Calculated properties

bare Ru(0001) versus α-cristobalite SiO2(101) with 4.9 NH2 per nm², initial uptake of bis(cyclopentadienyl)ruthenium with no inhibitor, p_precursor = 10 Pa
functional: transition-state theory on optB88-vdW//r²SCAN+rVV10 (no better than guessing on published processes)
remark: r2SCAN+rVV10 missed its lab check on sticking probabilities; first steps on ideal surfaces, not a film's selectivity; the slab has a lower form; this approach missed its lab check on selectivity; uptake on Ru(0001) may be too high; uptake on aminated cristobalite may be too high
log10 of the uptake rate on Ru(0001) over that on aminated cristobalite (150 °C): 22.7
log10 of the uptake rate on Ru(0001) over that on aminated cristobalite (250 °C): 18.5
log10 of the uptake rate on Ru(0001) over that on aminated cristobalite (350 °C): 16.0